Calculated properties

rev-vdW-DF2 run on reaction CoCp2* → Co(cyclo[CCHCHCHCH])(Cp)* + H* on Co/Si-terminated CoSi(100) precovered with 2.6 N(CH3)2 per nm², surface cell area 1.56 nm² (remark: this method missed its lab check on clean surfaces' barriers) finished: activation barrier from the adsorbed reactant = 0.33 eV, energy of the transition state less that on the clean surface, both relative to the gas = 0.53 eV
r²SCAN+rVV10 run on β-Si3N4(0001) with 6.0 F and 6.0 NH per nm², etch step (*N)2SiF2 + Cl(g) → (*N)SiClF2 + *N• (Cl• breaking the Si-N back bond, from the Si side; once the site has reacted with 1 HF; the site also has a dative bond to *NH2), 1.50 nm² cell (remark: not checked against measurements; the gas has taken charge in one state, which semilocal DFT tends to put too low; without the halogen atom's spin-orbit coupling) finished: adsorption energy before reaction (negative if bound) = -0.52 eV
RPBE//r²SCAN+rVV10 run on clean Pt(111), reaction RuCp2 → Ru(C5H5)* + C5H5* (dissociative adsorption), 1.07 nm² surface cell (remark: r2SCAN+rVV10 missed its lab check on barriers; a higher saddle may lie on the way; its electronic state is in doubt; the saddle covers only a later part of the step) finished: activation barrier (largest rise from a minimum to a saddle) = 0.25 eV
rev-vdW-DF2 on r²SCAN+rVV10 geometries run on GeS2 with an amorphous structure, one CH4 molecule, energetically preferred site in one glass model, centered 2.98 Å from the nearest atom of the unperturbed network, closest approach H–S at 2.77 Å (remark: not checked against measurements; a learned potential made the glass) finished: solution energy (from the free gas, negative if bound) = -0.09 eV
r2SCAN run on Cu (Fm-3m), periodically ordered alloy containing 1 Si_Cu per 16 Cu lattice sites, Cu15Si (neutral, Im-3m), loaded in tension along [110] with the transverse and shear stresses relaxed finished: transverse strain (perpendicular to the load and to [001], at 10% tensile strain) = 3.1 %
r²SCAN+rVV10 run on α-cristobalite SiO2(101) with 4.9 single silanols per nm², band of the umbrella of CH3 bonded to O (one mode per cell) at the reacting site after the step O-H* + Hf(MeCp)2Me(OMe) → O-Hf(MeCp)Me(OMe)* + MeCpH, 1.6 nm² cell (remark: not checked against measurements; the product may have lower forms) finished: infrared intensity (per cell, field normal to the surface) = 0.2 km/mol
RPBE//r²SCAN+rVV10 run on hydroxylated α-Al2O3(0001), with 15.3 bridging OH per nm², reaction OH* + H2O2 → OOH* + H2O (surface group's replacement), 1.37 nm² cell (remark: not checked against measurements) finished: adsorption energy before reaction (negative if bound) = -0.33 eV, reaction energy (from the separated reactants to the separated products, at the best site found) = -0.10 eV
PBE0-D3(BJ) on r²SCAN+rVV10 geometries run on a-SiOCN (11 at.% H, Si40O40N18C10H14 supercell), reaction Si-N + H2S → Si-SH + H-N of one molecule with one Si-N bond, one selected typical bond of 1.74 Å, first shell of 3 O + 1 N around the attacked Si and 1 H + 2 Si around the departing N, where the angles to the bond are 107° and 139° (remark: the glass is a bond-switching model) finished: calculated gap of the cell at Γ (before the molecule comes) = 6.67 eV, calculated gap of the cell at Γ (with the molecule beside it, before it reacts) = 6.25 eV